Simulation summary

HSE06 predicts that intermetallic Mn2Pd3(001) surface (space group I4/mmm) (film thickness 15.5 Å) (remark: not the ground state; doubtful: it includes the strain energy of another functional's geometry) has a specific surface energy of 1.25 J/m². HSEsol gives the (110) surface of Sc4TiO4Se4 (space group C2/m) (10.1 Å film) (remark: doubtful: it includes the strain energy of another functional's geometry) a specific surface energy of 0.81 J/m². PBEsol predicts that the (0001) surface of titanium aluminum oxide (Ti6Al2O) (space group P-3m1) (film thickness 9.3 Å) has a specific surface energy of 2.39 J/m². HSE06 predicts that intermetallic VNiGa(11-20) surface (space group P-6m2) (film thickness 8.1 Å) (remark: doubtful: it includes the strain energy of another functional's geometry) has a specific surface energy of 2.21 J/m². r2SCAN predicts that the (10-10) surface of TiIrP (space group P-62m) (16.1 Å film) has a specific surface energy of 2.35 J/m². PBEsol gives the (11-20) surface of LaPdP (space group P63/mmc) (6.3 Å film) a specific surface energy of 1.42 J/m². LDA gives the (11-20) surface of titanium rhodium nickel antimonide (Ti2RhNiSb2) (space group R3m) (film thickness 4.2 Å) (remark: doubtful: it includes the strain energy of another functional's geometry) a specific surface energy of 1.70 J/m². HISS gives Ag(311) surface (space group Fm-3m) (film thickness 4.9 Å) (remark: doubtful: it includes the strain energy of another functional's geometry) a specific surface energy of 0.94 J/m². Measurements on Ag (Fm-3m) find a mean surface energy of 1.14 J/m² (crystal-vapour). HSE06 predicts that the (100) surface of α-cristobalite GeO2 (space group P41212) (5.0 Å film) has a specific surface energy of 0.53 J/m². r2SCAN predicts that AcCuTeO6(11-20) surface (space group P312) (film thickness 5.2 Å) has a specific surface energy of 1.04 J/m². LDA predicts that the (0001) surface of calcium tungsten nitride (Ca3WN3) (space group P6_3/m) (film thickness 5.0 Å) (remark: doubtful: it includes the strain energy of another functional's geometry) has a specific surface energy of 0.94 J/m². r2SCAN predicts that vacancy-ordered double perovskite Rb2PdI6(111) surface (film thickness 19.1 Å) has a specific surface energy of 0.08 J/m². r2SCAN gives the (100) surface of Nb4N5 (space group I4/m) (13.7 Å film) a specific surface energy of 1.99 J/m². SOGGA predicts that the (100) surface of SrAuP (space group Immm) (4.3 Å film) (remark: doubtful: it includes the strain energy of another functional's geometry) has a specific surface energy of 0.93 J/m². sX-LDA predicts that the (11-20) surface of lanthanum hafnium arsenide (LaHfAs2) (space group R-3m) (film thickness 10.0 Å) (remark: doubtful: it includes the strain energy of another functional's geometry) has a specific surface energy of 1.38 J/m². PBEsol predicts that intermetallic YScPd4Sn2(11-20) surface (space group R-3m) (film thickness 11.6 Å) has a specific surface energy of 1.21 J/m². LDA predicts that the (100) surface of yttrium cobalt germanide (YCoGe2) (space group Cmcm) (film thickness 6.1 Å) (remark: doubtful: it includes the strain energy of another functional's geometry) has a specific surface energy of 1.72 J/m². MACE-MPA-0 (machine-learned potential) gives the (110) surface of Bi2Ge2O7 (space group C2/m) (17.0 Å film) a specific surface energy of 0.49 J/m². SevenNet-l3i5 (machine-learned potential) gives Ba2CaCu2ZnO6(101) surface (space group P4/mmm) (film thickness 11.0 Å) a specific surface energy of 0.63 J/m². LDA predicts that intermetallic Pd4CuIn(100) surface (space group C2/m) (film thickness 12.5 Å) (remark: doubtful: it includes the strain energy of another functional's geometry) has a specific surface energy of 2.11 J/m². vdW-DF2 gives the (100) surface of Pt4Sn (space group I4/m) (9.4 Å film) (remark: doubtful: it includes the strain energy of another functional's geometry) a specific surface energy of 0.71 J/m². MEAM (force field) gives intermetallic Ag3Cu2(110) surface (space group I4/mmm) (film thickness 4.0 Å) a specific surface energy of 1.03 J/m². LDA gives the (110) surface of Ta2WMo (space group P4mm) (9.0 Å film) (remark: doubtful: it includes the strain energy of another functional's geometry) a specific surface energy of 3.15 J/m². r2SCAN predicts that the (010) surface of NiSi (space group Pmmn) (9.8 Å film) has a specific surface energy of 1.79 J/m².